| Compound | System | Theory | Remark | Result |
|---|---|---|---|---|
| a free-standing (111) film of 6 cation layers cut from monoclinic (P21/c) Hf0.5Zr0.5O2 | Hf and Zr in alternate planes, bare, doped with 1 Ge for Hf per 49 Å² cell, dopants in the second cation layer | r²SCAN+rVV10 | not checked against measurements | mean effective coordination number of Ge 5.6; mean bond length of Ge 1.914 Å; mean Bader charge of Ge 2.51 e; mean change in the bond vectors far from the dopants 0.02 Å |
| HCOOH* → CHOH* + O* on Mo(110) precovered with 6.2 O/nm² | 1.12 nm² of surface per periodic cell | rev-vdW-DF2 | this method missed its lab check on clean surfaces' barriers; the barrier may be too high, as the path starts above the reactants' lowest state | activation barrier from the adsorbed reactant 0.45 eV |